formula & symmetry & theory & result & lab value \\
\hline
Ni$_3$RhGe$_4$ & Pm, no. 6 & DFT-r2SCAN & crystal density 8.57 g/cm^3; decomposition energy (negative if stable) -1 meV/atom; cohesive energy of the solid 4.70 eV per atom; density of states at the Fermi level 0.27 per eV per atom & - \\
Sr$_2$La$_8$SnSi$_5$O$_{26}$ & P1, no. 1 & DFT-r2SCAN & crystal density 5.37 g/cm^3; decomposition energy (negative if stable) 39 meV/atom; cohesive energy of the solid 6.65 eV per atom & - \\
Li$_2$CdSnS$_4$ & Pmn2$_1$, no. 31 & DFT-r2SCAN & crystal density 3.39 g/cm^3; decomposition energy (negative if stable) -11 meV/atom; cohesive energy of the solid 3.43 eV per atom & - \\
Li7TaO6 & P1 & DFT-r2SCAN & crystal density 4.33 g/cm^3; decomposition energy (negative if stable) 15 meV/atom; cohesive energy of the solid 4.97 eV per atom & - \\
Mg$_2$Hg$_3$Se$_5$ & I$\bar{4}$m2, no. 119 & DFT-r2SCAN & crystal density 6.18 g/cm^3; decomposition energy (negative if stable) 17 meV/atom; cohesive energy of the solid 2.47 eV per atom & - \\
Co$_3$V$_2$O$_8$ & Cmce, no. 64 & DFT-r2SCAN & crystal density 4.79 g/cm^3; decomposition energy (negative if stable) 1 meV/atom; cohesive energy of the solid 5.51 eV per atom & density = 4.7 g/cm³ (orthorhombic) \\
ZnZr$_4$N$_3$ & P6$_3$/mmc, no. 194 & DFT-r2SCAN & crystal density 6.94 g/cm^3; decomposition energy (negative if stable) 62 meV/atom; cohesive energy of the solid 6.33 eV per atom; density of states at the Fermi level 0.41 per eV per atom & - \\
Bi$_3$OSe$_3$ & P6$_3$/m, no. 176 & r2SCAN+rVV10 & crystal density 7.46 g/cm^3; decomposition energy (negative if stable) 122 meV/atom; cohesive energy of the solid 3.19 eV per atom; density of states at the Fermi level 0.21 per eV per atom & - \\